When O on N's site next to Si on N's site in beta-Si3N4 (space group P63/m) (charge -1, spin 1/2, on the N site with 3 Si at a mean 1.74 Å and the N site with 3 Si at a mean 1.74 Å, about C1 symmetry, nucleus: Si with 3 N at 1.75 to 1.78 Å, with the most spin) is calculated with PBEsol on HSE06 geometries (remark: the isotropic part lacks core polarization), the isotropic ²⁹Si hyperfine parameter A$_{iso}$ is -971 MHz and the axial component b of the ²⁹Si hyperfine tensor (A∥ = a + 2b) is -42.6 MHz.
When Pt on Si's site in 4H-SiC (space group P63mc) (4H polytype, charge 0, spin 1, on the hexagonal site of Si, about Cs symmetry, nucleus: Si with 4 C at 1.85 to 1.89 Å, 3.13 Å from the atom with the most spin, mean of 2 alike) is calculated with HSE (remark: the ground state is unsure; the isotropic part lacks core polarization), the isotropic ²⁹Si hyperfine parameter A$_{iso}$ is -8.87 MHz and the axial component b of the ²⁹Si hyperfine tensor (A∥ = a + 2b) is -0.70 MHz.
We ran DD-PBE0 on HSE06 geometries on a defect pair of Zn at a substitutional site and interstitial Ni (Zn$_{Si}$–Ni$_{i}$) in Si (charge -1, spin 1/2, about Cs symmetry, nucleus: Si with 4 Si at 2.33 to 2.45 Å and 1 Ni at 2.34 Å, 2.34 Å from the atom with the most spin, mean of 2 alike) (remark: the isotropic part lacks core polarization) and found that its isotropic ²⁹Si hyperfine parameter A$_{iso}$ is 15.4 MHz and its axial component b of the ²⁹Si hyperfine tensor (A∥ = a + 2b) is 0.83 MHz.